Computed values

We ran HSE06 on r²SCAN geometries on a Ga atom (bonded to 4 O; 3.10 Å from the defect) at an O vacancy holding two H (charge +2; as one H on metal and a hydroxyl; the missing O was bonded to 2 Ga and 1 Zn; nearest metals Ga at 2.0 Å, Zn at 2.1 Å, Ga at 2.5 Å, Ga at 3.1 Å and In at 3.4 Å) in amorphous InGaZnO4 (remark: such values missed their lab check; a learned potential made the glass) and found that its C_Q(⁷¹Ga) is -17.5 MHz.
We ran r²SCAN+rVV10 on C on Se's site in free-standing monolayer SnSe (puckered) and found that its stable charge state at midgap Fermi level is -1 e.